monoclinic HfO2 [P21/c], Sr on Hf's site next to Zr on Hf's site, charge -1, spin 1/2, about C1 symmetry, nucleus: Sr with 7 O at 2.28 to 2.48 Å, part of the defect, 2.37 Å from the atom with the most spin | r²SCAN on HSE06 geometries (remark: the isotropic part lacks core polarization) | a_iso(⁸⁷Sr): -22.1 MHz | dipolar hyperfine coupling constant T of ⁸⁷Sr (A∥ = a_iso + 2T): -5.88 MHz
hexagonal lanthanum oxide, strontium-vacancy pair (Sr_La–V_O), charge 0, spin 1/2, on the O site with 6 La at a mean 2.73 Å, about Cs symmetry, nucleus: Sr with 6 O at 2.38 to 2.87 Å, part of the defect, 5.65 Å from the atom with the most spin | r²SCAN on HSE06 geometries (remark: the isotropic part lacks core polarization) | a_iso(⁸⁷Sr): -28.1 MHz | dipolar hyperfine coupling constant T of ⁸⁷Sr (A∥ = a_iso + 2T): -3.29 MHz